Computed values

compound	space group	system	theory	remark	surface energy per unit area [J m⁻²]
Si2CGe	#42	(1 1 0) surface, 8.1 Å slab	r2SCAN	-	1.26
La2Fe2Al2C	#12	(0 1 0) surface, 10.5 Å slab	LDA	doubtful: it includes the strain energy of another functional's geometry	1.78